Computed values

Task: estimate the r²SCAN result for a Zn atom (bonded to 4 O; 3.44 Å from the defect) at an O vacancy (charge 0; the missing O was bonded to 1 In, 1 Ga and 1 Zn; nearest metals Ga at 1.5 Å, Zn at 1.8 Å, In at 1.8 Å, In at 3.4 Å and Zn at 3.4 Å) in amorphous InGaZnO4 (cooled at 3 K/ps) (remark: not checked against measurements; a learned potential made the glass; with the core hole its sign may differ).
Answer: initial-state Zn 1s core-level binding energy shift relative to the Zn average in the defect-free film -0.07 eV and initial-state Zn 1s core-level shift (CLS) from the same atom's binding energy in the pristine structure 0.17 eV